Calculated properties

With rev-vdW-DF2 on r2SCAN+rVV10 geometries, we obtain for one HCl molecule in densified amorphous SiO2 (at one cell's bottleneck, in a ring of 10 Si and 10 O atoms, centred 2.08 Å from the nearest atom of the undisturbed glass, closest contact H to O 1.97 Å) (remark: not checked against measurements; the glass is a bond-switching model; for the intact gas, which may also react with the glass) an overall permeation barrier along the optimal minimum-energy path (MEP) through the glass, referenced to the isolated gas species of 1.83 eV and a bottleneck energy of the easiest diffusion path through the glass, relative to the most stable site of 2.18 eV.